DFT results

crystal	symmetry	system	functional	maximum long-time d-shell magnetic moment in the paramagnetic phase [Bohr magnetons]	largest instantaneous d-shell moment m_inst [Bohr magnetons]
LuCoH3(100) surface	#63	d_slab = 7.1 Å	PBEsol+DMFT	0.432	1.457